Simulation summary

## CdSrBaB2O6 (Cm)
MACE-MPA-0 (machine-learned potential) results
bulk elastic modulus: 78 GPa